PtAu3, (110)-cut slab, ≈8-Å-thick layer, film plane {100} in the underlying cubic frame, outermost Au exchanged for Ag by HSE06 hybrid DFT -> calculated electronic band gap 0.00 eV
Sn4AsSeS2 in P2/m, no. 10, neutral As antisite on the Se site (AsSe), 32-atom host supercell by HSE06 hybrid DFT -> mean density of states in a window of roughly ±0.4 eV centred on EF 0.297 states/eV per atom
HfFe4Al8 in I4/mmm, Zn substituting for Al (12-fold site), 1 in 32 by DFT (PBEsol) -> energy of substitution 0.58 eV
VCo5 in C2/m, no. 12 by r2SCAN meta-GGA (remark: doubtful) -> average distance from Co to its 12 nearest neighbors 2.505 Å